crystal & symmetry & system & method & remark & result \\
\hline
gas-phase dissociative ionization e⁻ + ZnEt(NEt2) → ZnEt⁺ + NEt2 + 2 e⁻ & - & - & PBE0-D3(BJ)//ωB97X-D3(BJ) & not checked against measurements & thermochemical threshold energy at 0 K 9.84 eV \\
polar orthorhombic (Pca21) HfO2 with Ca on 3.12% of the cation sites and compensating vacancies on 1.56% of the O sites & - & (111) film at -1% biaxial strain, one quasi-random Hf31CaO63 cell, uniform polarization reversal with oxygen crossing the cation planes, through Pbcm & PBEsol & the same calculation in r2SCAN+rVV10 missed its lab check; real films switch at far lower fields & intrinsic coercive field from the path's steepest slope (forward) 20.4 MV/cm; intrinsic coercive field from the path's steepest slope (backward) 19.4 MV/cm \\
single Nb atom on S-deficient freestanding monolayer 1H-MoS2, two neighbouring S atoms removed from the top surface & - & adsorbed state for incidence from below & r2SCAN+rVV10 & - & Bader charge of Nb 1.17 e; Hirshfeld moment of Nb 2.59 μB; net spin moment 5 μB; shortest Nb-S distance 2.43 Å; shortest Nb-Mo distance 3.16 Å \\
an isolated pair of neutral S and Cs atoms & - & lowest electronic state found, relative to the separate atoms & scalar-relativistic LDA & not checked against measurements & interaction energy (2 Å apart) 0.350 eV; interaction energy (2.2 Å apart) -1.775 eV; interaction energy (2.4 Å apart) -2.759 eV \\
dissociation of adsorbed MoCl5 into adsorbed MoCl4 and Cl on NH-precovered Mo(110) (10.7 NH per nm²) & - & in-plane cell area 1.12 nm² & harmonic transition-state theory on RPBE//rev-vdW-DF2 & the layer rearranges into a higher form than its reference, and a lower one may exist; an adsorbed state may be short-lived; the barrier may be too high, as the path starts above the reactants' lowest state; may be too fast, as any rise to the separated fragments isn't counted & log10 of the forward rate constant in s⁻¹ (200 °C) -8.4; log10 of the forward rate constant in s⁻¹ (300 °C) -4.8; log10 of the forward rate constant in s⁻¹ (400 °C) -2.3 \\
Si22C22O33H66 model of organosilicate glass (SiCOH) with a methyl-to-silicon ratio of 1 & - & one HCl molecule, at the bottleneck in one periodic cell, closest contact 2.29 Å between H of the gas and H of the glass, opening centred 1.46 Å from the nearest atom of the undisturbed structure & r2SCAN+rVV10 & not checked against measurements; the glass is a bond-switching model; the top is approximate, as no saddle converged & barrier to permeation (highest point of the easiest path through the glass, relative to the free gas) 0.03 eV; barrier to diffusion (highest point of the easiest path through the glass, relative to the lowest site) 0.45 eV; zero-point correction to the barrier to permeation 0.04 eV \\
monoclinic HfO2 & No. 14 & nearest-neighbor Sc_Hf–H_i pair, spin-polarized, total moment 1 μB at charge state -1 and 0 μB at charge state -2 & HISS & one charge is never the lowest (negative U); the pair isn't bound at some charges; one vibration describes it poorly; the carrier changes its orbital on the way; the host also self-traps holes; such barriers missed their lab check, and real ones can be far lower & classical capture barrier from the configuration-coordinate curves (hole capture at charge -2) 1.25 eV; Marcus capture barrier (hole capture at charge -2) 0.07 eV \\
the gas-phase reaction GaH2(SMe) → GaH2 + SMe & - & - & CCSD(T)//PBE0-D3(BJ) & not checked against measurements & bond dissociation enthalpy at 298 K 349.6 kJ/mol \\
amorphous Ga-Zn-O with Ga:Zn = 1:2 & - & Zn atom (neighbours O at 1.87, 1.93, 2.04 and 2.14 Å; nearest metal Ga at 2.83 Å; 2.54 Å from the defect) at an O vacancy (charge +2; the missing O was bonded to 1 Ga and 2 Zn; nearest metals Zn at 2.1 Å, Ga at 2.5 Å, Zn at 2.5 Å, Ga at 2.6 Å and Ga at 3.7 Å) & HSE06 ΔSCF on r2SCAN geometries & not checked against measurements; a learned potential made the glass; without the cell's charged background, about 0.2 eV higher per unit of positive charge & core-level Zn 2p binding-energy shift (relative to its element's mean in the defect-free film) 0.56 eV \\
an N vacancy near the interface of Al2O3 on GaN(0001) & - & 3.5 Å into the GaN from interface 2, the N face, (000-1), of GaN against Al2O3, at a site bonded to 4 Ga & HSE06 & one site in one model; not converged with the cell's size; this method missed its lab check; includes rebonding & mass-weighted displacement ΔQ between the charge states (+3/+1) 8.4 amu^½ Å \\
Nb + Nb system (two neutral atoms in free space) & - & lowest-energy electronic state found & scalar-relativistic r2SCAN & - & highest occupied orbital energy (0.3 Å apart) -1.29 eV; highest occupied orbital energy (0.35 Å apart) -2.98 eV; highest occupied orbital energy (0.4 Å apart) -1.51 eV; highest occupied orbital energy (0.45 Å apart) -3.12 eV; highest occupied orbital energy (0.5 Å apart) -3.26 eV; highest occupied orbital energy (0.6 Å apart) -3.35 eV \\
CdTe & No. 216 & tensile loading in the [100] direction, uniaxial stress state & r2SCAN & - & true tensile stress (at 15% tensile strain) 4.88 GPa; true tensile stress (at 17.5% tensile strain) 5.88 GPa; true tensile stress (at 20% tensile strain) 6.88 GPa; true tensile stress (at 22.5% tensile strain) 7.88 GPa; true tensile stress (at 25% tensile strain) 8.86 GPa; true tensile stress (at 27.5% tensile strain) 9.80 GPa \\